Simulation summary

formula; space group; method; remark; highest-frequency Γ mode without LO–TO splitting [1/cm]
Ba2Au2Sn; Immm; HSE06; without LO-TO splitting; 104